PBEsol+D3 run on CaHg intermetallic, (110)-oriented film, thickness ≈ 10 Å, Mg substituted for the outermost Hg finished: work function φ = 3.3 eV
DFT (PBEsol) run on Ti3InN [C2/m], (100) surface, 8.9 Å film finished: work function φ = 4.0 eV
DFT (PBEsol) run on Pt2SnBi [P-6m2], (11-20) surface, 6.4 Å film finished: work function φ = 4.5 eV
DFT (PBEsol) run on Ca2Rh2Sb [C2/c], (100) surface, 14.4 Å film finished: work function φ = 3.4 eV